Computed values

rhombohedral lithium metaniobate (space group #161) / HSE06@PBE / theoretical Eg: 5.45 eV; vs experiment: band gap = 4.0 eV (trigonal)
Li2MgPb (space group Fm-3m) / GGA-PBEsol (remark: without LO-TO splitting) / maximum zone-center phonon frequency (no LO-TO splitting): 321 cm^-1